methylated amorphous SiO2 (a model of SiOCH), with 2.8 Si-CH3 and 1.4 OH per nm², reaction OH* + Si(OH)(OtBu)3 → C12H27O4Si* + H2O (Si(OH)(OtBu)3 = tris(tert-butoxy)(hydroxy)silane), 1.45 nm² cell; HSE06-D3(BJ)//r2SCAN+rVV10 (remark: r2SCAN+rVV10 missed its lab check on barriers; one patch of a glass that a learned potential made; the slab may have a lower form); activation energy from the adsorbed state: 1.57 eV; ΔETS (vs. separated reactants): 0.38 eV
clean silicon (001) 2×1 surface under an equibiaxial in-plane strain of +1.5%, reaction AsH3(g) → AsH2* + H* (dissociative adsorption) at the two atoms of one dimer (bare Si and bare Si), cell cross-section 2.44 nm² parallel to the surface; r2SCAN+rVV10 (remark: this method missed its lab check on barriers); activation barrier relative to the adsorbed state: 0.55 eV; relative energy of the transition state (zero = separated reactants): -0.46 eV; activation energy of the reverse reaction: 2.11 eV
amorphous Si3N4 with F and NH surface densities of 4.3 and 4.3 nm⁻², respectively, reaction F* + BuSH → SBu* + HF (BuSH = butanethiol), cell footprint 1.16 nm²; HSE06-D3(BJ)//r2SCAN+rVV10 (remark: r2SCAN+rVV10 missed its lab check on barriers; its edge-sharing tetrahedra may be unusually reactive; one patch of a glass that a learned potential made; the slab has a lower form); activation energy from the adsorbed state: 1.87 eV; ΔETS (vs. separated reactants): 1.07 eV
a-HfO2 with an OH site density of 6.7 sites/nm², reaction Ru(tmm)(CO)3 → Ru(tmm)(CO)2* + CO (Ru(tmm)(CO)3 = tricarbonyl(trimethylenemethane)ruthenium), cell footprint 1.19 nm²; rev-vdW-DF2//r2SCAN+rVV10 (remark: r2SCAN+rVV10 missed its lab check on barriers; one patch of a glass that a learned potential made); activation energy from the adsorbed state: 1.58 eV; ΔETS (vs. separated reactants): 0.89 eV
Ru(0001) whose terrace holds 1.0 F atoms per nm², etch step *RuF4 + *F → RuF5(g) (the Ru is an adatom, and takes F from the terrace), simulation cell with a 1.01 nm² cross-section parallel to the surface; RPBE//r2SCAN+rVV10 (remark: not checked against measurements; its electronic state is in doubt; other bonds change too); activation energy: 0.83 eV
bare rutile TiO2(110), etch step CH3Cl(g) → CH3 (on 1 O) + Cl (on 1 Ti) (CH3Cl breaking its C-Cl bond), 1.15 nm² cell; ωB97M-V//r2SCAN+rVV10 (remark: not checked against measurements; sensitive to the slab's thickness); activation barrier relative to the adsorbed state: 1.91 eV; apparent activation barrier relative to the separated reactants: 1.20 eV; activation energy of the reverse reaction: 2.60 eV; highest overall barrier between any state and a later state on the energy profile: 1.91 eV
H-passivated GaN(0001), except at the reaction site, reaction C2H5* → H* + C2H4(g) (β-hydride elimination; the group's β H atom goes to a surface Ga atom that is two bonds from its site) at two neighbouring top atoms (Ga-C2H5 and Ga-H), θ(H) = 3/4, in-plane cell area 1.05 nm²; HSE06-D3(BJ)//r2SCAN+rVV10 (remark: not checked against measurements); activation energy: 1.15 eV; Ea,rev (from adsorbed products): 0.18 eV; effective energy barrier including the desorption step (largest climb from any state to any later state): 1.86 eV
hydroxylated alpha-Al2O3 (0001) surface with 15.3 bridging OH groups per square nanometre, reaction O-H* + O-AlMe2* → (O)2AlMe* + CH4 (later ligand exchange; following O-H* + AlMe3 → O-AlMe2* + CH4; the grafted Al is bonded to one O and one OH of the surface), cell cross-section 1.37 nm² parallel to the surface; ωB97M-V//r2SCAN+rVV10 (remark: r2SCAN+rVV10 missed its lab check on barriers); activation energy: 0.88 eV; Ea,rev (from adsorbed products): 2.08 eV
adsorbate-free AlN(10-10), etch step NF3(g) → 3 F (each on 1 Al) + N (on 1 Al and 1 N) (NF3 breaking its N-F bond), computational cell spanning 0.93 nm² in the surface plane; r2SCAN+rVV10 (remark: not checked against measurements; no saddle was found; the barrier from the intact adsorbed state is unknown); activation energy relative to the start of the reaction path: 0.00 eV
otherwise H-covered Si(001) with a (2×1) reconstruction, reaction NH3(g) → NH2* + H* (dissociative adsorption; NH2 goes to the Si atom and H to the Ge atom) at the two atoms of one dimer (bare Si and bare Ge), cell cross-section 2.36 nm² parallel to the surface; RPBE//r2SCAN+rVV10 (remark: r2SCAN+rVV10 missed its lab check on barriers); activation barrier relative to the adsorbed state: 1.02 eV; relative energy of the transition state (zero = separated reactants): 0.08 eV; activation energy of the reverse reaction: 1.48 eV
clean (100) surface of TiN, reaction Mo(MeCp)(CO)2(NO) → O* + C8H7MoNO2* (Mo(MeCp)(CO)2(NO) = dicarbonyl(methylcyclopentadienyl)(nitrosyl)molybdenum) at a full inhibitor layer of acetic acid (bound by AcOH → C2H3O2* + ½ H2; 5.6 per nm²), less one molecule per cell,, cell footprint 1.78 nm²; rev-vdW-DF2//r2SCAN+rVV10 (remark: not checked against measurements; its electronic state is in doubt); activation energy from the adsorbed state: 0.63 eV; reaction energy with the products still adsorbed, referenced to the separated reactants: -1.95 eV
4H-SiC(0001), with one H on each top Si atom, reaction Si-H* + Si2Cl6 → Si-Si(SiCl3)Cl2* + HCl (ligand exchange on a hydrogen-ended surface; SiCl3 = trichlorosilyl), calculated in a cell of 0.98 square nanometers; HSE06-D3(BJ)//r2SCAN+rVV10 with a ωB97M-V cluster correction (remark: not checked against measurements; on the hexagonally stacked one of this polytype's two terraces); energy barrier relative to the adsorbed reactants: 3.82 eV; transition state energy ETS referenced to the non-interacting reactants: 3.24 eV; activation barrier for the reverse reaction, starting from the adsorbed products: 2.55 eV; overall Ea (max. rise from any state to a later state, incl. desorption): 3.82 eV
GaAs(110) with full OH coverage of the surface Ga sites and full H coverage of the surface As sites (one per site), reaction O-H* + MoO2Cl2 → O-MoO2Cl* + HCl (first ligand exchange), cell cross-section 1.35 nm² parallel to the surface; rev-vdW-DF2//r2SCAN+rVV10 (remark: r2SCAN+rVV10 missed its lab check on barriers); activation barrier relative to the adsorbed state: 0.64 eV; relative energy of the transition state (zero = separated reactants): -0.46 eV; Ea,rev (from adsorbed products): 0.08 eV; effective energy barrier including the desorption step (largest climb from any state to any later state): 0.75 eV
MgF2 surface with (110) orientation, ligand transfer F* + SiCl2(CH3)2 → Cl* + SiFCl(CH3)2, which hands Cl to a top Mg atom (originally bonded to 5 F), simulation cell with a 1.58 nm² cross-section parallel to the surface; rev-vdW-DF2//r2SCAN+rVV10 (remark: r2SCAN+rVV10 missed its lab check on barriers); activation barrier relative to the adsorbed state: 0.85 eV; apparent activation barrier relative to the separated reactants: -0.03 eV; reverse activation barrier relative to the adsorbed products: 0.65 eV
H-Ge(111) surface with each top Ge atom singly terminated, etch step (*Ge)3GeH + HBr(g) → (*Ge)3GeBr + H2(g) (HBr replacing H), computational cell spanning 1.25 nm² in the surface plane; RPBE//r2SCAN+rVV10 (remark: r2SCAN+rVV10 missed its lab check on barriers); activation barrier relative to the adsorbed reactants: 1.17 eV; transition state energy ETS referenced to the free reactants: 1.23 eV; Ea,rev (from adsorbed products): 1.93 eV; overall Ea (max. rise from any state to a later one, incl. desorption): 1.23 eV
amorphous Si2N2O surface terminated with 1.7 NH2, 3.4 OH and 3.4 NH groups per nm², reaction O-H* + Ge2H6 → O-GeH2(GeH3)* + H2, cell footprint 1.18 nm²; HSE06-D3(BJ)//r2SCAN+rVV10 (remark: r2SCAN+rVV10 missed its lab check on barriers; its edge-sharing tetrahedra may be unusually reactive; one patch of a glass that a learned potential made; the slab has a lower form); activation energy from the adsorbed state: 1.83 eV; ΔETS (vs. separated reactants): 1.22 eV
Re(0001) with 3.8 F per nm² on its terrace, etch step *ReF + *F → ReF2(g) (the Re is an adatom, and takes F from the terrace), 1.05 nm² cell; RPBE//r2SCAN+rVV10 (remark: not checked against measurements); activation energy: 0.41 eV; reverse activation barrier relative to the adsorbed products: 0.78 eV
Mo(110) (clean surface), reaction HfCp(NMe2)3 → Hf(NMe2)3* + C5H5* (HfCp(NMe2)3 = (cyclopentadienyl)tris(dimethylamido)hafnium), cell footprint 1.12 nm²; rev-vdW-DF2//r2SCAN+rVV10 (remark: r2SCAN+rVV10 missed its lab check on barriers; a higher saddle may lie on the way; crowded by its periodic images; the saddle covers only part of the step); activation energy from the adsorbed state: 0.82 eV; ΔETS (vs. separated reactants): -2.07 eV
bare Cu(110), reaction aniline → NHPh* + H* (by N-H scission), 1.08 nm² cell; r2SCAN+rVV10 (remark: this method missed its lab check on barriers); activation energy from the adsorbed state: 1.22 eV; ΔETS (vs. separated reactants): -0.48 eV
hydroxylated monoclinic ZrO2(-111) with 4.5×10¹⁴ cm⁻² bridging OH groups, reaction O-H* + HfCl4 → O-HfCl3* + HCl (first ligand exchange), cell cross-section 1.33 nm² parallel to the surface; ωB97M-V//r2SCAN+rVV10 (remark: r2SCAN+rVV10 missed its lab check on barriers; a more strongly bound state lies off this path); activation barrier relative to the adsorbed state: 1.00 eV
Pt(111) whose terrace holds 3.7 F atoms per nm², etch step *PtF4 + *F → PtF5(g) (the Pt is an adatom, and takes F from the terrace), simulation cell with a 1.07 nm² cross-section parallel to the surface; r2SCAN+rVV10 (remark: not checked against measurements; its electronic state is in doubt; other bonds change too); activation energy: 1.11 eV; reverse activation barrier relative to the adsorbed products: 1.08 eV
model of the native oxide film on cobalt, wurtzite CoO(0001) with bridging OH at a surface density of 5.7 nm⁻², reaction MoCl5 → MoCl4* + Cl*, cell footprint 1.40 nm²; r2SCAN+rVV10 (remark: this method missed its lab check on barriers; a higher saddle may lie on the way; a lower path may exist; includes a rearrangement of the surface; other bonds change too); activation energy from the adsorbed state: 0.40 eV
amorphous Si42C10O64 cell representing H-free SiOC with 9 at.% C, reaction Si-O + H2O → Si-OH + H-O of one molecule with one Si-O bond, single typical site: bond length 1.63 Å, Si under attack with 3 O and 1 C neighbors, departing O with 2 Si neighbors and a bond angle of 139°; r2SCAN+rVV10 (remark: barely checked against measurements; the glass is a bond-switching model; other bonds change too; probably about 0.2 eV too low, to judge by coupled cluster on molecules; the highest of 3 saddles; includes the molecule's move from another atom, where it may react more easily); E_act with respect to the molecule's most favorable state next to the bond: 1.49 eV